Simulation summary

Within PET-OMat-S (machine-learned potential), Si3GeCSn [Cm, no. 8] is found to have a polycrystalline transverse sound velocity of 3.033 km s⁻¹ and an elastic Debye temperature θ_D of 376.6 K.
Within GFN1-xTB (tight binding), ordered Sn0.125Ge0.25Si0.625 [Amm2, no. 38] is found to have a polycrystalline transverse sound velocity of 3.058 km s⁻¹ and an elastic Debye temperature θ_D of 355.2 K.
Within LDA, ordered Zn0.5Cd0.5Rh2O4 [F-43m, no. 216] is found to have a polycrystalline transverse sound velocity of 2.490 km s⁻¹ and an elastic Debye temperature θ_D of 374.8 K.
Within PET-OMat-S (machine-learned potential), Hf3ZrMn8 [P3m1] is found to have a polycrystalline transverse sound velocity of 1.953 km s⁻¹ and an elastic Debye temperature θ_D of 271.7 K.
Ti4W2NbMoSi8 [Amm2, no. 38] was studied in PET-OMAD-S (machine-learned potential), where its polycrystalline transverse sound velocity equals 3.190 km s⁻¹ and its elastic Debye temperature θ_D equals 435.6 K.
MgCd2ZnS3O [Pm] was studied in MACE-MPA-0 (machine-learned potential), where its polycrystalline transverse sound velocity equals 2.042 km s⁻¹ and its elastic Debye temperature θ_D equals 243.7 K.
GaBAsN [Cm, no. 8] was studied in MACE-MPA-0 (machine-learned potential), where its polycrystalline transverse sound velocity equals 2.719 km s⁻¹ and its elastic Debye temperature θ_D equals 381.7 K.
Within Stillinger-Weber (force field), Cd2Zn4S3TeSe2 [Cm] is found to have a polycrystalline transverse sound velocity of 2.567 km s⁻¹ and an elastic Debye temperature θ_D of 297.0 K.
Within PBE, Ga2Al2As3P [Fmm2] is found to have a polycrystalline transverse sound velocity of 3.222 km s⁻¹ and an elastic Debye temperature θ_D of 374.8 K.
Within PET-OMat-S (machine-learned potential), FeRu3 [Pm-3m, no. 221] is found to have a polycrystalline transverse sound velocity of 3.770 km s⁻¹ and an elastic Debye temperature θ_D of 526.3 K.
Within r2SCAN, ordered ThAs0.5P0.5 [P4/mmm, no. 123] is found to have a polycrystalline transverse sound velocity of 1.933 km s⁻¹ and an elastic Debye temperature θ_D of 225.8 K.
Ru2CoCu [Pmmm, no. 47] was studied in PBEsol (remark: doubtful), where its polycrystalline transverse sound velocity equals 3.307 km s⁻¹ and its elastic Debye temperature θ_D equals 479.9 K.
ordered Sr0.625Ca0.375 [I4/mmm, no. 139] was studied in PBE, where its polycrystalline transverse sound velocity equals 1.668 km s⁻¹ and its elastic Debye temperature θ_D equals 150.6 K.
Ru2NiPt3Al6 [Cm, no. 8] was studied in PET-OMat-S (machine-learned potential), where its polycrystalline transverse sound velocity equals 2.598 km s⁻¹ and its elastic Debye temperature θ_D equals 361.8 K.
Within r2SCAN, L12 AgPt3 [Pm-3m] is found to have a polycrystalline transverse sound velocity of 1.922 km s⁻¹ and an elastic Debye temperature θ_D of 257.6 K.
Within PET-MAD-S 1.6 (machine-learned potential), ThSc3As4 [Pm-3m, no. 221] is found to have a polycrystalline transverse sound velocity of 3.146 km s⁻¹ and an elastic Debye temperature θ_D of 365.4 K.
ordered ScAuSn0.25Ge0.75 [P-43m, no. 215] was studied in PBEsol, where its polycrystalline transverse sound velocity equals 2.284 km s⁻¹ and its elastic Debye temperature θ_D equals 278.3 K.
SrCaHf2O4F4 [Pm] was studied in SevenNet-l3i5 (machine-learned potential), where its polycrystalline transverse sound velocity equals 2.783 km s⁻¹ and its elastic Debye temperature θ_D equals 394.0 K.
Within MACE-MPA-0 (machine-learned potential), Hf3ZrO8 [P1] is found to have a polycrystalline transverse sound velocity of 3.176 km s⁻¹ and an elastic Debye temperature θ_D of 463.2 K.
Within SevenNet-0 (machine-learned potential), HfTi2VO8 [Cm, no. 8] is found to have a polycrystalline transverse sound velocity of 3.148 km s⁻¹ and an elastic Debye temperature θ_D of 450.0 K.
NiCuAg [Cmcm, no. 63] was studied in MACE-MPA-0 (machine-learned potential), where its polycrystalline transverse sound velocity equals 2.161 km s⁻¹ and its elastic Debye temperature θ_D equals 302.0 K.
Within MACE-MPA-0+D3(BJ) (machine-learned potential), MgCdZn2Si2O8 [C2] (remark: doubtful: it relaxed to a cell whose proportions differ from the given one's by over 8%) is found to have a polycrystalline transverse sound velocity of 2.638 km s⁻¹ and an elastic Debye temperature θ_D of 387.5 K.
ordered Ta0.75Nb0.25N [C2, no. 5] was studied in SevenNet-0 (machine-learned potential), where its polycrystalline transverse sound velocity equals 3.362 km s⁻¹ and its elastic Debye temperature θ_D equals 503.0 K.
Within SevenNet-0 (machine-learned potential), Sc2AlGaSiO8 [Cm, no. 8] is found to have a polycrystalline transverse sound velocity of 3.823 km s⁻¹ and an elastic Debye temperature θ_D of 578.8 K.